Computed values

Crystal  Space group  Theory  Mean Sc Bader volume [Å³]  Mean Ru Bader volume [Å³]  Mean Sn Bader volume [Å³]
Sn6Ru4Sc  I-42m, #121  DFT (r2SCAN)  13.6  20.1  22.2